Computed values

crystal  symmetry  functional  volume [Å³ per atom]
Cs2PtTeO6  P-3m1, #164  hybrid DFT (HSE06)  19.8
CsIF2  P63/mmc, #194  hybrid DFT (HSE06)  34.1